We ran MS2 on cuprite (cuprous oxide) (ε_biax = -1.2% in the (001) plane) and found that its hole mass (harmonic mean over directions) is 0.375 m_e, its energy relative to the unstrained cell is 0.033 meV/atom and its mean in-plane stress, positive in tension is 0.244 GPa. Measurements on unstrained Cu2O (Pn-3m) find a hole mass of 0.61 m_e.
We ran PBEsol on Ba2ZrTiO6 [P4/mmm] (+1.5% uniaxial strain along [110]) (remark: doubtful) and found that its hole mass (harmonic mean over directions) is 1.285 m_e.
When As4GeHfSn2 [Cm] is calculated with r2SCAN, the hole mass (harmonic mean over directions) is 0.696 m_e.
When Ga2AlSbAs2 [Cm] is calculated with PBEsol, the hole mass (harmonic mean over directions) is 0.101 m_e.
When CaO6PbTi2 [P4/mmm] is calculated with r2SCAN (remark: doubtful), the hole mass (harmonic mean over directions) is 1.386 m_e.
We ran PBEsol on HfTi3O8 [C222] (remark: doubtful) and found that its hole mass (harmonic mean over directions) is 2.462 m_e.
We ran PBEsol on Al4GaSb5 [Imm2] and found that its hole mass (harmonic mean over directions) is 0.145 m_e.
When a two-dimensional crystal of GeSnTe2 is calculated with GLLB-SC, the hole mass (harmonic mean over directions) is 0.092 m_e.
When Cd3SSe5Zn3 [P3m1] is calculated with optB88-vdW, the hole mass (harmonic mean over directions) is 0.225 m_e.
When Al5GaP6 [Cm] (under biaxial strain of +3% in the (100) plane, other dimensions fixed) is calculated with LDA, the hole mass (harmonic mean over directions) is 0.300 m_e.
We ran PBE on a sheet of Hf2TiSnS8 and found that its hole mass (harmonic mean over directions) is 0.340 m_e.
When In3N6Sc2Y [C2/m] is calculated with PBE (remark: doubtful), the hole mass (harmonic mean over directions) is 0.674 m_e.
We ran PBE on AsGa2In2P3 [Pm] and found that its hole mass (harmonic mean over directions) is 0.122 m_e.
When GaLiLu4S8 [F-43m] is calculated with LAK, the hole mass (harmonic mean over directions) is 0.607 m_e.
When HgPbSeTe [P3m1] is calculated with GLLB-SC, the hole mass (harmonic mean over directions) is 0.360 m_e.
We ran r2SCAN on C6Si5Sn [Cm] (ε_biax = -2.4% in the (001) plane) and found that its hole mass (harmonic mean over directions) is 0.750 m_e, its energy relative to the unstrained cell is 20.29 meV/atom and its mean in-plane stress, positive in tension is -12.43 GPa.
We ran PBEsol on Ca2O6SnTi [P4/mmm] (pressurized to 12 GPa) (remark: doubtful) and found that its hole mass (harmonic mean over directions) is 1.089 m_e.
When AlIn2N3 [C2/m] is calculated with r2SCAN, the hole mass (harmonic mean over directions) is 0.468 m_e.
When CdMg2O5Zn2 [R3m] is calculated with PBEsol, the hole mass (harmonic mean over directions) is 0.692 m_e.
When GeHfO8SiSn [Imm2] is calculated with PBEsol, the hole mass (harmonic mean over directions) is 1.558 m_e, the shear modulus (Hill average) is 115.9 GPa, the Young's modulus (Hill average) is 297.8 GPa, the Poisson's ratio (Hill average) is 0.285 and the longitudinal speed of sound in a polycrystal is 7.446 km/s.
When Li7TaAs4 [C2/c] is calculated with PBEsol (remark: doubtful), the hole mass (harmonic mean over directions) is 0.943 m_e.
When C2GaV [Cm] (ε_biax = +3% in the (001) plane) is calculated with r2SCAN (remark: doubtful), the hole mass (harmonic mean over directions) is 1.307 m_e.
We ran PBEsol on MgO2Zn [P3m1] (ε_biax = -3% in the (10-10) plane) and found that its hole mass (harmonic mean over directions) is 1.198 m_e, its energy relative to the unstrained cell is 19.38 meV/atom and its mean in-plane stress, positive in tension is -11.38 GPa.
When elpasolite cesium silver bismuth chloride (ε_biax = -2.4% in the (111) plane) is calculated with r2SCAN, the hole mass (harmonic mean over directions) is 0.422 m_e, the energy relative to the unstrained cell is 4.855 meV/atom and the mean in-plane stress, positive in tension is -0.976 GPa.
When SiO2 [P6222] (+1.5% biaxial strain in the (10-10) plane, other dimensions held) is calculated with PBE+D3(BJ) (remark: doubtful), the hole mass (harmonic mean over directions) is 2.805 m_e.
We ran vdW-DF-cx on Ag3ClS [R3] (remark: doubtful) and found that its hole mass (harmonic mean over directions) is 2.229 m_e.
When Be3O4Zn [Amm2] is calculated with r2SCAN, the hole mass (harmonic mean over directions) is 1.387 m_e.
When AlGaIn2OS5 [Cm] (-3.6% strain along the [010] axis, no transverse cell relaxation) is calculated with r2SCAN (remark: doubtful), the hole mass (harmonic mean over directions) is 0.638 m_e.
When a two-dimensional crystal of CdMoO6Se (in-plane εxx = εyy = -3%) is calculated with PBEsol (remark: doubtful), the hole mass (harmonic mean over directions) is 3.459 m_e.
We ran GFN1-xTB (tight binding) on SnC2Si9 [P3] and found that its hole mass (harmonic mean over directions) is 0.965 m_e.
We ran r²SCAN+D4 on Al4As2PSb [R3m] and found that its hole mass (harmonic mean over directions) is 0.285 m_e.
When lithium indium diselenide [I4/mcm] is calculated with LDA, the hole mass (harmonic mean over directions) is 0.530 m_e.